amorphous InGaZnO$_4$ quenched at 3 K/ps, 96 O atoms, quenched sample no. 3, free of defects by HSE06 on r2SCAN geometries (remark: such values missed their lab check; a learned potential made the glass) → average magnitude of the ¹⁷O quadrupole coupling constant C_Q over all O atoms 3.82 MHz, mean absolute ¹⁷O quadrupolar coupling constant C_Q over the 44 sites coordinated by 3 metal atoms 4.84 MHz, mean absolute ¹⁷O quadrupolar coupling constant C_Q over the 52 sites coordinated by 4 metal atoms 2.96 MHz